Simulation summary

compound & symmetry & system & theory & remark & result \\
\hline
gas-phase dissociative ionization e⁻ + TiEt → Ti⁺ + C2H5 + 2 e⁻ & - & - & r2SCAN-D4//ωB97X-D3(BJ) & not checked against measurements & thermochemical onset at 0 K 8.62 eV \\
formation of OsO3(SiH3)(OH) from OsO4 and SiH4 via gas-phase addition & - & - & r2SCAN-D4//ωB97X-D3(BJ) & not checked against measurements; a species has a lower, rearranged form & ΔHr(T = 298 K) 32.9 kJ/mol \\
Cl interstitial defect in amorphous InGaZnO4, cooling rate = 270 K/ps & - & site where it sits as a chloride ion in charge state -1, Cl bonded to two In atoms at 2.48 and 2.90 Å, EF at the CBM, relative to ½Cl2 & r2SCAN meta-GGA & a learned potential made the glass; not checked against measurements; one site in one model & defect formation energy, q = -1 -2.00 eV \\
homogeneous gas-phase ligand metathesis NbCl5 + SiH3N(CH3)2 → Nb(N(CH3)2)Cl4 + SiH3Cl & - & - & transition-state theory with Eckart tunneling on PW6B95-D3(BJ)//ωB97X-D3(BJ) & not checked against measurements & log10 k at 100 °C (high-pressure limit, k in cm³ molecule⁻¹ s⁻¹) -18.2; log10 k at 200 °C (high-pressure limit, k in cm³ molecule⁻¹ s⁻¹) -17.7; log10 k at 300 °C (high-pressure limit, k in cm³ molecule⁻¹ s⁻¹) -17.4; log10 k at 400 °C (high-pressure limit, k in cm³ molecule⁻¹ s⁻¹) -17.1 \\
the gas-phase dissociation AlH(OSiMe3)⁺ (rearranged) → AlH⁺ + OSiMe3 & - & - & ωB97M-V//ωB97X-D3(BJ) & not checked against measurements & energy change on dissociation at 0 K 5.99 eV \\
wurtzite GaN with La on 25% of the cation sites & - & stress-free, one quasi-random Ga36La12N48 cell & HSE06 hybrid DFT & not checked against measurements & ε⊥(0) relative to c at fixed strain 13.73; ε33^S (static) 16.20 \\
ruthenium (Ru) & No. 194 & step along the [-12-10] direction, of the type produced by an offcut toward (0001), on the (10-11)-oriented surface, monolayer-high step on the unreconstructed (20-23) vicinal surface, 10.8 Å wide terraces with closely spaced top two planes, edge termination second lowest in PBEsol energy, with 7-fold coordinated Ru as its least coordinated atom & RPBE on rescaled PBEsol geometries & such dipoles came out smaller than the few measured ones & step-edge dipole p_step per unit cell along the step (positive if the work function drops) 0.185 D \\
hydroxylated monoclinic HfO2(-111), with 2.3 terminal OH and 2.3 bridging OH per nm² & - & Hf atom (in C6H18HfN3; bonded to 3 N, and to 2 O of the surface) of the adsorbed product of the step O-H* + HfCp(NMe2)3 → O-Hf(NMe2)3* + CpH, coverage 0.76 per nm² & HSE06 ΔSCF on r2SCAN+rVV10 geometries & its lab check passed, but had no case like this; its calibration, in a metal, may not carry over; the product may have lower forms; less sure for a transition metal in a compound & Hf 4f7/2 binding energy (referenced to the vacuum level of the adsorbate-free surface, calibrated to one measured line) 20.60 eV \\
bond-breaking step that turns adsorbed AlClI3 into adsorbed AlClI2 plus iodine adatom on Al/Co-terminated CoAl(110) & - & - & r2SCAN+rVV10//rev-vdW-DF2 & the same calculation in rev-vdW-DF2 missed its lab check; the saddle is mainly another motion than the bond's breaking; the slab's lower magnetic state isn't used & ETS − EIS, with the adsorbed reactant as initial state 0.07 eV \\
gas-phase ion-pair formation e⁻ + GaMe2(OH) → GaMe2⁺ + OH⁻ + e⁻ & - & - & PBE0-D3(BJ)//ωB97X-D3(BJ) & not checked against measurements & thermochemical onset at 0 K 8.84 eV \\
Mg/Ti co-doped zinc-blende GaN (4.17% Mg and 4.17% Ti, as fractions of cation sites) & - & zero stress, one Ga44Mg2Ti2N48 special quasirandom structure (SQS) & HSE06 on r2SCAN+rVV10 geometries & not checked against measurements & energy referenced to the wurtzite polymorph 30.4 meV per formula unit \\
homogeneous gas-phase silylation step AlH(CH3)2 + Si2Cl6 → AlH(SiCl3)(CH3) + SiCl3CH3 & - & - & transition-state theory with Eckart tunneling on ωB97M-V//ωB97X-D3(BJ) & not checked against measurements & log10 k at 100 °C (high-pressure limit, k in cm³ molecule⁻¹ s⁻¹) -29.1; log10 k at 200 °C (high-pressure limit, k in cm³ molecule⁻¹ s⁻¹) -26.3; log10 k at 300 °C (high-pressure limit, k in cm³ molecule⁻¹ s⁻¹) -24.4; log10 k at 400 °C (high-pressure limit, k in cm³ molecule⁻¹ s⁻¹) -23.0 \\
O-deficient t-ZrO2 (P42/nmc) with 1.56% of O sites vacant and uncompensated & - & lattice-matched to the (001) plane of the polar phase at 0% biaxial strain, in its own lowest-energy orientation, Zr32O63 supercell & r2SCAN meta-GGA & not checked against measurements & min(apc, bpc, cpc) 5.073 Å; intermediate pseudo-cubic cell parameter 5.087 Å; maximum pseudocubic lattice parameter 5.284 Å \\
one Hf atom on free-standing pristine monolayer GaSe & - & - & RPBE on r2SCAN+rVV10 geometries & the same calculation in r2SCAN+rVV10 missed its lab check; a lower state that displaces an atom of the sheet isn't counted & E_ads at the most favorable site, referenced to the isolated atom, positive for binding 3.22 eV \\
Si3Ge (P-4m2) with C on 2.08% of the Ge sites (2.5×10²⁰ cm⁻³) & - & ordered alloy, periodic array of neutral dopants, at the undoped r2SCAN lattice, site symmetry -42m & r2SCAN meta-GGA & not checked against measurements & mean nearest-neighbour distance of carbon 2.020 Å; C offset from the regular lattice position 0.00 Å; average nearest-neighbor distance of the replaced atom in the undoped crystal 2.396 Å \\
SiH2I adsorbed on Si-terminated tetragonal MoSi2(112) precovered with 16.9 Si per nm² & - & 1.24 nm² cell & rev-vdW-DF2 & the surface itself rearranges; the layer rearranges into a lower form than its reference; the layer has a lower arrangement that the search missed & net atoms-in-molecules (AIM) charge of the adsorbate -0.10 e; work-function difference between the surface with and without the adsorbate -0.20 eV; maximum harmonic vibrational wavenumber of the adsorbate 2152 cm⁻¹ \\
ZrO2 (polar orthorhombic Pca2₁) doped with Ca on 3.12% of the cation sublattice and charge-balanced by vacancies on 1.56% of O sites & - & in-plane lattice fixed to the polar phase's (111) plane at -3% biaxial strain, most stable orientation of this phase, one Zr31CaO63 special quasirandom structure & GGA-PBEsol & not checked against measurements & total energy difference with respect to the Pca2_1 ferroelectric film -0.5 meV per formula unit \\
α-cristobalite SiO2(101) with 4.9 single silanols per nm² & - & O atom (in Cl3H2HfO3Zr; bonded to H and Zr; accepting an H bond from O) of the adsorbed product of the step Zr-O-H* + HfCl4 → Zr-O-HfCl3* + HCl (earlier: ZrCl4 binds at O-H and loses Cl as HCl, then H2O replaces the grafted group's Cl with OH, releasing HCl (three times)), coverage 0.61 per nm² & r2SCAN+rVV10 & the product may have lower forms & O-H bond distance 0.96 Å; O-Zr bond distance 1.97 Å; d(H···A) of the H-bond accepted from O 1.89 Å; vertical offset Δz from the highest non-H atom of the pre-adsorption surface 1.7 Å \\
polar o-HfO2 co-doped with cation-site Nb (3.12%) and anion-site N (1.56%) & - & zero stress, one Hf31NbO63N special quasirandom structure (SQS) & DFT-LDA & - & ⟨ε^S⟩, static relative permittivity 21.7; clamped static relative permittivity along a (long axis) 19.3; static dielectric constant along b at fixed strain 24.0; clamped static relative permittivity along the polar axis c 21.7 \\
oxygen vacancy after N addition in the near-interface region of Al2O3 (amorphous) on In2O3(001) (bixbyite) & - & d_int = 5.2 Å (in a-Al2O3, from interface #1) & HSE06 hybrid DFT & one site in one model; the defect moves or rebonds away from this site; not checked against measurements & E_bind(N) (isolated-atom reference, exothermic positive, EF = E_CBM of bixbyite In2O3) 5.13 eV \\
AsH3 adsorbed on the Ir(111)(2×2)-O surface with O in fcc hollows at 1/4 ML & - & non-dissociative adsorption, θ = 0.98 nm⁻² & RPBE & - & shortest bond from adsorbate As to surface Ir 2.43 Å \\
bare copper (111) substrate & - & band of the up-and-down vibration of H bonded to three Cu (one mode per cell) at the reacting site after the step aniline → NHPh* + H* (aniline dissociates at a bond to H), slab model with a cell area of 0.9 nm² & GGA-PBEsol & not checked against measurements; the product may have lower forms & IR band intensity per simulation cell (electric field along the surface normal) 1.2 km/mol \\
thermal AB-cycle ALD of TaSi2 (A = TaF5, B = SiH2I2) on Si-terminated TaSi2(10-12) & - & doses: 10 Pa for 2 s then 100 Pa for 10 s, with 5 s purges & a mean-field microkinetic model on r2SCAN+rVV10//rev-vdW-DF2 (worse than guessing on published processes) & this model missed its lab check; some by-products' volatility is assumed; no growth of TaSi2; that may be false, as this functional puts deposition too far uphill & net Si GPC at 100 °C 0.00 atoms/nm²; net Ta GPC at 100 °C 0.00 atoms/nm² \\
gaseous [Ga(tBu)3]2 & - & - & PBE0-D3(BJ) & - & min. d(Ga-C) (central atom–ligand) 2.013 Å; maximum centre–ligand Ga–C bond distance 2.023 Å; IAO atomic charge at the Ga center 0.72 e; net Bader charge on the Ga center 1.24 e; interatomic distance between the two central atoms 5.055 Å \\